Computed values

Compound; System; Functional; Remark; Result
V_PO complex close to the Al2O3/InP(001) (In-terminated) interface; 2.0 Å below interface 1 on the InP side, top Al2O3/cation-terminated InP(001) interface; TASK; "one site in one model; a metastable level in HSE06; includes a wider rearrangement of the stack; the same calculation in HSE06 missed its lab check"; "defect transition level (+1/0) above EV of InP 1.21 eV; defect transition level (0/-1) above EV of InP 0.74 eV"
oxygen vacancy (V_O) close to the interface of indium-terminated InP(001) with HfO2; 2.1 Å into the amorphous HfO2 from interface 1, the upper cation-terminated (001) face of InP against HfO2, at a site bonded to 3 Hf; HISS; "one site in one model; one charge is only metastable; includes a wider rearrangement of the stack; not converged with the cell's size; a lower structure may be missing; the same calculation in HSE06 missed its lab check"; defect transition level (+2/+1) above EV of InP 4.71 eV
In vacancy near the pseudomorphic In0.5Ga0.5As/InP(001) interface; depth in InP = 0.8 Å relative to interface 1, first-shell neighbours 2×As, 2×P; HSE06; "one site in one model; one charge is only metastable; the defect moves or rebonds away from this site; not converged with the cell's size; this method missed its lab check"; "defect transition level (+2/+1) above EV of InP 0.11 eV; trap depth below the InP conduction band edge, +2/+1 transition 1.21 eV; defect transition level (+1/0) above EV of In0.5Ga0.5As 0.81 eV; trap depth below the In0.5Ga0.5As conduction band edge, +1/0 transition -0.29 eV; defect transition level (+1/0) above EV of InP 1.27 eV; trap depth below the InP conduction band edge, +1/0 transition 0.05 eV"